With r2SCAN, we obtain for a (110)-oriented film of cadmium(II) oxide (CdO) (ca. 11 Å thick) a theoretical smallest direct gap of 1.244 eV.